Crystal  Symmetry  Case  Theory  Remark  Indium-115 isotropic HFC constant [MHz]  b(¹¹⁵In) (A∥ = a + 2b) [MHz]
bixbyite In2O3  Ia-3  N(O)-Zn(In) pair, charge -1, spin 1/2, on the In site with 6 O at a mean 2.19 Å, about C1 symmetry, nucleus: In with 5 O at 2.15 to 2.28 Å and 1 N at 2.16 Å, 2.16 Å from the atom with the most spin  DD-PBE0 on HSE06 geometries  the isotropic part lacks core polarization  -188  -3.68